First-principles data

MnCoGa in P-3m1, NSP calculation | DFT (r2SCAN) | enthalpy of formation: 0.24 eV per atom
A15 V3Ir | DFT (r2SCAN) | enthalpy of formation: -0.56 eV per atom